At the DFT (PBEsol) level, migration of H interstitials along the (101) twin boundary in TiSi₂ with the C54 structure (with a the shortest axis and c the longest) (remark: not checked against measurements) shows a segregation energy from the same defect in bulk TiSi2 (negative if bound) of 0.05 eV.